Computed values

[LAK ΔSCF on r2SCAN geometries] low-density a-InGaZnO₄ model with ρ = 4.75 g·cm⁻³, O atom (of a hydroxyl; neighbours Zn at 2.03 Å (which has 4 O), Zn at 2.09 Å (4 O), In at 2.15 Å (5 O); H at 0.980 Å; 0.98 Å from the defect) at interstitial H (charge +1; as a hydroxyl; nearest metals Zn at 2.4 Å, In at 2.5 Å, Zn at 2.8 Å, Zn at 2.9 Å and Ga at 3.2 Å) (remark: a learned potential made the glass; includes a lasting rearrangement of the glass; without the cell's charged background, about 0.2 eV higher per unit of positive charge): O 1s core-level binding energy shift relative to the O average in the defect-free film = 1.47 eV